Computed values

| Crystal | Functional | Remark | Band offset VBM(GaN) − VBM(Y0.6Al0.4O1.5) [eV] |
|---|---|---|---|
| a-Y0.6Al0.4O1.5 in contact with GaN | r2SCAN with hybrid band edges | a learned potential made the glass | 1.187 |